Computed values

1. magnesium tin bromide MgSnBr₆ (No. 148), ε_biax = -3% in the (0001) plane: r²SCAN+D3(BJ) total (electronic + ionic) dielectric constant 10.3